Simulation summary

| formula | system | theory | remark | E(impurity at interface) − E(impurity in bulk Si) [eV] | interface segregation energy with respect to a bulk-like site in WSi2 [eV] |
|---|---|---|---|---|---|
| Si→In substitution at the WSi2(110)/Si(111) junction interface | sheet concentration of 0.49×10¹⁴ atoms/cm² | r2SCAN | the contact is strongly strained; an idealized interface; this method failed its lab check | -0.98 | -2.37 |